Simulation summary

Within optB88-vdW on rev-vdW-DF2 geometries, an ordered monolayer of the thiol C4H10S (R-SH → RS* + ½ H2, R = butyl) on clean Cu(111) (molecular coverage 3.64 nm⁻², 1 per periodic cell) (remark: not checked against measurements; noisy by about 0.05 eV) is found to have a Φ_bare of 5.08 eV.
An ordered monolayer of the carboxylic acid C12H24O2 (R-COOH → RCOO* + ½ H2, R = undecyl) on clean Mo(110) (molecular coverage 4.77 nm⁻², 1 per periodic cell) was studied in BEEF-vdW on rev-vdW-DF2 geometries (remark: not checked against measurements), where its Φ_bare equals 4.79 eV.